Calculated properties

* YNi2Rh3 [Cmmm]: DFT-PBEsol (remark: doubtful: the cell and its end members may not have kept one structure) YNi₅–YRh₅ mixing energy (P6/mmm endmembers as reference) 4.254 meV/atom